DFT results

SnO2 (P42/mnm) with Se on 4.17% of the Sn sites (1.1×10²¹ cm⁻³) (periodic array of neutral dopants, at the undoped r2SCAN lattice, no spin-orbit coupling) was studied in r²SCAN (remark: not checked against measurements), where its Se p level centre in the conduction band, measured from the valence-band maximum equals 4.58 eV, its bottom of the Se p level in the conduction band (above the valence band edge) equals 4.30 eV, its upper bound of the Se p resonance in the conduction band above the VBM equals 5.13 eV, its Se p-level occupancy in the conduction band equals 0.0 % and its share on Se of the Se p level in the conduction band equals 34 %.